DFT results

Task: estimate the r²SCAN result for Zr2Se3 (C2/m).
Answer: resistivity times mean free path along worst axis 26.7 ×10⁻¹⁶ Ω m²

Task: estimate the r²SCAN result for AgPd$_{6}$Mn$_{5}$ (Immm).
Answer: net magnetic moment 0.00 μB per atom

Task: estimate the r2SCAN+rVV10 result for SnTiTe$_{6}$ (C2/m).
Answer: band centre from the valence band top (filled shells, Te 5s) -11.20 eV, electrons per atom (filled shells, Te 5p) 4.2 and band centre from the valence band top (filled shells, Te 5p) -2.85 eV

Task: estimate the r²SCAN result for Ga$_{2}$Pd$_{2}$Ba (C2/c).
Answer: shear modulus 18.2 GPa, Young's modulus 50.2 GPa, Poisson ratio 0.38, density 7.29 g/cm³, hydrostatic bulk modulus 66.3 GPa and universal anisotropy index 0.39

Q: What does r²SCAN give for EuGa2Si2O8 (P-3)?
A: The net magnetic moment is 0.54 μB per atom.

Task: estimate the r²SCAN result for Y4Ni3Sn (Pmm2).
Answer: elastic constant (C11) 82.4 GPa, elastic constant (C12) 75.9 GPa, elastic constant (C13) 54.2 GPa, elastic constant (C22) 97.4 GPa, elastic constant (C23) 72.9 GPa and elastic constant (C33) 102 GPa

Q: What does HSE give for NbNaCsCl$_{6}$ (P$\bar{3}$1c)?
A: The sizes of the largest moments within atomic spheres (Nb) is 0.64 μB.

Task: estimate the r²SCAN result for AlZrAg$_{2}$ (P4mm).
Answer: formation energy -0.17 eV per atom

Q: What does r²SCAN give for HfInTlF6 (P4_2nm, #102)?
A: The mean Bader basin volume (Tl) is 34.4 Å³, the mean Bader basin volume (In) is 33.5 Å³, the mean Bader basin volume (Hf) is 9.8 Å³ and the mean Bader basin volume (F) is 17.6 Å³.

Q: What does r²SCAN give for AuAg$_{2}$Ca$_{3}$ (P4/mmm)?
A: The mean Bader charge (Ca) is 1.35 e, the mean Bader charge (Ag) is -1.26 e and the mean Bader charge (Au) is -1.53 e.

Q: What does r²SCAN give for Zn$_{4}$Cu$_{3}$Y$_{2}$ (Fmmm)?
A: The colour CIELAB (L*) is 87, the colour CIELAB (a*) is 0.00, the colour CIELAB (b*) is 1 and the colour CIELAB (C*) is 1.

Q: What does r2SCAN+rVV10 give for ErKS$_{2}$ (R$\bar{3}$m)?
A: The bulk over shear modulus is 1.53, the longitudinal sound speed is 4.63 km/s, the transverse sound speed is 2.74 km/s, the mean sound speed is 3.03 km/s, the Debye temperature is 309 K and the minimum lattice thermal conductivity is 0.66 W/(m K).